1. a-InGaZnO4 (low density, 4.75 g/cc), O atom (bonded to 2 In and 1 Ga; 3.55 Å from the defect) at interstitial H (charge -1; as a hydroxyl; nearest metals Ga at 2.3 Å, Zn at 2.5 Å, Ga at 2.7 Å, Ga at 2.8 Å and Zn at 3.0 Å): LAK on r²SCAN geometries (remark: such values missed their lab check; a learned potential made the glass; it may ionize in a larger cell; metals trap two of the electrons, and in HSE06 such forms are almost never as stable as charge +1; includes a lasting rearrangement of the glass) quadrupole coupling C_Q of ¹⁷O 4.79 MHz